Simulation summary

formula & symmetry & theory & incompressibility [GPa] \\
\hline
orthorhombic Al$_{5}$Mg$_{5}$Sr$_{2}$ & Pmmm & r2SCAN & 45 \\
Th(HSO4)2(SO4) & P-1 & r2SCAN & 45 \\
Ca2RhAg & P4/mmm & r2SCAN & 54 \\
orthorhombic Al$_{3}$O$_{3}$N & Pnma & r2SCAN & 235 \\
cubic Zn$_{3}$Ni$_{2}$Ge & Fd$\bar{3}$m & r2SCAN & 141 \\
monoclinic AuCuSe$_{3}$S & P2$_{1}$/m & r2SCAN & 40 \\
hexagonal Al$_{2}$Cs$_{3}$F$_{9}$ & P6$_{3}$/mmc & r2SCAN & 26 \\
tetragonal La$_{2}$NTe & P4/nmm & r2SCAN+rVV10 & 64 \\